- B6AlInP4As4 (No. 1): DFT-PBEsol enthalpy of mixing ΔH_mix from the Cm end members B3AlP2As2 and B3InP2As2 6.689 meV/atom
- ZnTiAs2S8 (C2): r²SCAN+D3(BJ) mean interlayer d-spacing 6.100 angstrom
- (110)-oriented Mn2FeNi surface (No. 123), slab thickness = 4.0 Å: DFT-PBEsol magnetic moment 2.7 μB per atom
- MgMnGe, (001) slab, thickness of about 13 Å, with substitution of the outermost Mg by Ga: DFT-PBEsol nearest-neighbor distance averaged over all atoms 2.571 angstrom, height difference Δz between the highest and lowest atoms 10.09 angstrom, substituent–host NN distance in the slab 2.601 angstrom
- KBa2Nb3O9 (No. 164), V_O[0] (site 1 of 2), relative to the pure elements, supercell of 30 atoms: DFT-PBEsol energy of formation 6.6 eV
- wurtzite GaP (No. 186), Cd_Ga, 12.5% Cd-doped: DFT-PBEsol lattice constant a 3.847 angstrom, lattice parameter c 6.405 angstrom, mean distance between the dopant and its 4 nearest neighbours 2.477 angstrom, volume change per atom 2.416 %
- Ga2TeSe (No. 156), nanosheet, 1-layer-thick film: PBE+D3(BJ) energy of cleavage 0.3 J m⁻²
- (11-20)-oriented 2H-Ge surface, 6.0 Å slab, dangling bonds saturated with H: DFT-HSE06 conduction band minimum below the vacuum level 2.7 eV
- NbSe2 (No. 194), nanosheet, 4-layer: PBE+D3(BJ) nearest-neighbor distance averaged over all atoms 2.593 angstrom, height difference Δz between the highest and lowest atoms 22.36 angstrom, mean interlayer d-spacing 6.328 angstrom
- CoNiAl2 (No. 12), Zn_Ni, +0.5% (001) epitaxial strain, dopant fraction 1/8: DFT-PBEsol (remark: doubtful) total spin moment per cell 1.01 Bohr magnetons
- (101)-oriented BaCr2As2 surface (No. 139), slab thickness = 11.8 Å: DFT-PBE (remark: not the ground state) magnetic moment 1.1 μB per atom
- AgPt3Au2 (No. 5), Li_Pt (site 2 of 3), 16.7% Li-doped: r²SCAN+rVV10 DOS within ~0.4 eV of E_F 0.559 states/eV per atom
- Na3MnCAsO7 (P21/m): DFT-HSE06 theoretical energy band gap 3.5 eV
- AlBN2 (P3m1): vdW-DF theoretical min. direct gap 5.249 eV
- 1T-TaS2 (P-3m1), sheet, 1 layer: r²SCAN+rVV10 (remark: doubtful: it includes the strain energy of another functional's geometry) E_form -1.2 eV per atom
- CuO (No. 216): revPBE DOS within ~0.4 eV of E_F 1.051 states/eV per atom
- In4As3P (P-43m), neutral P vacancy, 32-atom cell: DFT-PBE (remark: doubtful) total spin moment per cell 0.499 Bohr magnetons, largest local magnetic moment (spin contribution) 0.021 Bohr magnetons
- tetragonal WSi2 (No. 139), Al_Si, 1 in every 18 substituted: DFT (LDA) substitution energy 0.2 eV
- (11-20)-oriented In4GaP3As2 surface (No. 160), slab thickness = 8.3 Å: DFT-PBEsol ionization energy 5.1 eV
- VHf2NbO8 (No. 82): rev-vdW-DF2 (remark: doubtful: it includes the strain energy of another functional's geometry) E_form -3.1 eV per atom
- (001)-oriented SnOS surface (No. 198), slab thickness = 5.7 Å: DFT-PBEsol nearest-neighbor distance averaged over all atoms 2.166 angstrom, slab thickness d between the centres of the outermost atoms 4.895 angstrom, shortest interatomic distance 2.054 angstrom
- Ba2FeTaO6 (No. 123): DFT-PBEsol (remark: not the ground state) theoretical energy band gap 0.0 eV
- (110)-oriented Ca2Ti2MnO8 surface (No. 12), slab thickness = 10.4 Å: DFT-r2SCAN magnetic moment 0.2 μB per atom
- karrooite (MgTi2O5), (001) surface plane, slab thickness = 10.0 Å: LDA+U (remark: doubtful: it includes the strain energy of another functional's geometry) specific surface energy 1.7 J m⁻²